formula; symmetry; system; theory; remark; result
Co5In2Ni; #160; +1% biaxial strain parallel to (10-10); HISS; doubtful: the cells may be in different spin or electronic states, so their differences needn't come from the stated change; "density of states within about 0.2 eV of the Fermi energy 0.147 states/eV per atom; spin polarisation near the Fermi level 21.65 %; max. atomic spin moment m_s 2.364 Bohr magnetons"
NiAuPd3In; #187; -; AM05; -; density of states within about 0.2 eV of the Fermi energy 0.502 states/eV per atom
Cr4Fe; #87; -; r²SCAN-L; -; "density of states within about 0.2 eV of the Fermi energy 0.969 states/eV per atom; spin polarisation near the Fermi level 31.06 %; max. atomic spin moment m_s 1.888 Bohr magnetons"
YSc2Au3; #123; -; OFR2; -; density of states within about 0.2 eV of the Fermi energy 0.658 states/eV per atom
Au3Sn4; #12; -; HSE06 hybrid DFT; -; density of states within about 0.2 eV of the Fermi energy 0.332 states/eV per atom
Zr2Hf2C3N; #166; at the lattice parameters of Zr2Ti2C3N; TPSS; -; density of states within about 0.2 eV of the Fermi energy 0.146 states/eV per atom
Co4Ni3Ga; I4/mmm; -1% biaxial strain in the (001) plane; DFT (PBEsol); -; "density of states within about 0.2 eV of the Fermi energy 1.145 states/eV per atom; spin polarisation near the Fermi level -64.45 %; max. atomic spin moment m_s 1.468 Bohr magnetons; E_strained − E_unstrained 1.950 meV per atom; mean in-plane stress (negative in compression) -3.098 GPa"
TiRh3; Pm-3m; -; DFT-LDA; -; "density of states within about 0.2 eV of the Fermi energy 0.897 states/eV per atom; mean magnitude of the group velocity on the Fermi surface 4.164 10⁵ m/s"
cubic CaVO3; Pm-3m; on the lattice of SrVO3; DFT (PBEsol); -; density of states within about 0.2 eV of the Fermi energy 0.324 states/eV per atom
MgFeSn2O6; R3; -; MS0; -; "density of states within about 0.2 eV of the Fermi energy 0.504 states/eV per atom; spin polarisation near the Fermi level -97.87 %; max. atomic spin moment m_s 3.683 Bohr magnetons"
Mn2P; #194; -; DFT-LDA; -; density of states within about 0.2 eV of the Fermi energy 0.752 states/eV per atom
ZrPt6Ag; #123; -2.4% biaxial strain parallel to (001); DFT (PBEsol); -; "density of states within about 0.2 eV of the Fermi energy 0.784 states/eV per atom; E_strained − E_unstrained 17.80 meV per atom; mean in-plane stress (negative in compression) -8.251 GPa"